DFT results

r2SCAN run on Sn₂Si₂CGe₃ (space group R3m) finished: lattice parameter a = 3.948 angstrom, unit cell dimension c = 39.21 angstrom, crystallographic density Dx = 4.927 g/cc, mean nearest-neighbour (NN) spacing = 2.370 angstrom, minimum distance from Sn to its nearest neighbors = 2.201 angstrom, largest Sn–ligand distance in the first coordination shell = 2.593 angstrom
PBEsol run on B₄N₃As (space group P3m1) finished: lattice parameter a = 2.702 angstrom, unit cell dimension c = 9.440 angstrom, crystallographic density Dx = 4.456 g/cc, mean nearest-neighbour (NN) spacing = 1.617 angstrom